Compound, System, Theory, Remark, Quadrupole coupling C_Q of ¹⁷O [MHz], Field-gradient asymmetry η
amorphous InGaZnO4 of low density (5.53 g/cm³), "O atom (bonded to 2 In and 2 Zn; 3.62 Å from the defect) at interstitial H (charge -1; as a hydroxyl; nearest metals Zn at 2.4 Å, Zn at 2.6 Å, In at 2.8 Å, Zn at 3.2 Å and In at 3.3 Å)", r²SCAN, "such values missed their lab check; a learned potential made the glass; metals trap two of the electrons, and in HSE06 such forms are almost never as stable as charge +1", 0.99, 0.73